{"compound": "a-In–Ga–Zn–O with cation ratio In:Ga:Zn = 2:1:3", "system": "O atom (neighbours Ga at 1.86 Å (which has 4 O), Zn at 2.00 Å (4 O), In at 2.17 Å (6 O), In at 2.57 Å (4 O); 3.58 Å from the defect) at an O vacancy holding one H (charge -1; as H on metal; the missing O was bonded to 1 In and 2 Zn; nearest metals Zn at 1.2 Å, In at 1.8 Å, Zn at 2.0 Å, Zn at 3.2 Å and Zn at 3.3 Å)", "method": "HSE06 on r2SCAN geometries", "remark": "such values missed their lab check; a learned potential made the glass; it may ionize in a larger cell; metals trap two of the electrons, and in HSE06 such forms are almost never as stable as charge +1", "¹⁷O C_Q [MHz]": 2.32, "ηQ": 0.35}
{"compound": "amorphous GaZnO_x (Ga/Zn = 2/1)", "system": "O atom (bonded to 1 Ga and 2 Zn; 3.09 Å from the defect) at an O vacancy (charge 0; the missing O was bonded to 2 Ga and 2 Zn; nearest metals Zn at 1.6 Å, Zn at 1.6 Å, Ga at 1.9 Å, Ga at 2.5 Å and Ga at 3.5 Å)", "method": "LAK on r2SCAN geometries", "remark": "such values missed their lab check; a learned potential made the glass", "¹⁷O C_Q [MHz]": 4.99}
{"compound": "a-In–Ga–Zn–O with cation ratio In:Ga:Zn = 1:3:2", "system": "O atom (bonded to 2 Ga and 1 Zn; 2.91 Å from the defect) at interstitial H (charge +1; as a hydroxyl; nearest metals Ga at 2.4 Å, Zn at 2.6 Å, In at 3.0 Å, Ga at 3.1 Å and Zn at 3.3 Å)", "method": "HSE06 on r2SCAN geometries", "remark": "such values missed their lab check; a learned potential made the glass", "¹⁷O C_Q [MHz]": 5.22}
{"compound": "amorphous InGaO_x (In/Ga = 2/1)", "system": "O atom (bonded to 3 In; 3.15 Å from the defect) at an O vacancy holding two H (charge +2; as one H on metal and a hydroxyl; the missing O was bonded to 1 In and 2 Ga; nearest metals Ga at 2.0 Å, Ga at 2.1 Å, In at 2.4 Å, In at 3.0 Å and Ga at 3.7 Å)", "method": "HSE06 on r2SCAN geometries", "remark": "such values missed their lab check; a learned potential made the glass", "¹⁷O C_Q [MHz]": 5.83}
{"compound": "amorphous In-Ga-Zn oxide (In:Ga:Zn = 1:4:1)", "system": "O atom (bonded to 3 Ga; 3.16 Å from the defect) at interstitial H (charge -1; as H on metal; nearest metals Ga at 1.7 Å, Zn at 1.8 Å, Ga at 2.8 Å, Ga at 3.0 Å and Ga at 3.1 Å)", "method": "HSE06 on r2SCAN geometries", "remark": "such values missed their lab check; a learned potential made the glass; usually not the lowest form at this charge", "¹⁷O C_Q [MHz]": 5.85}
{"compound": "amorphous GaZnO_x (Ga/Zn = 1/1)", "system": "O atom (bonded to 1 Ga and 2 Zn; to 2 Ga and 2 Zn without the defect; 3.69 Å from the defect) at interstitial H (charge +1; as a hydroxyl; nearest metals Ga at 2.3 Å, Ga at 2.3 Å, Zn at 2.4 Å, Ga at 2.7 Å and Zn at 3.0 Å)", "method": "HSE06 on r2SCAN geometries", "remark": "such values missed their lab check; a learned potential made the glass; includes a lasting rearrangement of the glass", "¹⁷O C_Q [MHz]": -4.30}
{"compound": "a-In–Ga–Zn–O with cation ratio In:Ga:Zn = 4:1:1", "system": "O atom (bonded to 2 In and 1 Ga; 2.77 Å from the defect) at an O vacancy holding one H (charge +1; as H on metal; the missing O was bonded to 4 In; nearest metals In at 2.1 Å, In at 2.3 Å, In at 2.5 Å, In at 2.6 Å and Ga at 3.3 Å)", "method": "DFT-r2SCAN", "remark": "such values missed their lab check; a learned potential made the glass", "¹⁷O C_Q [MHz]": 5.66, "ηQ": 0.21}